Calculated properties

- tetradymite-type Sb₂Te₂Se: rev-vdW-DF2 volumetric mass density 6.21 g/cm3, ΔE vs. competing phases -16 meV per atom, density of states at the Fermi level 0.00 per eV per atom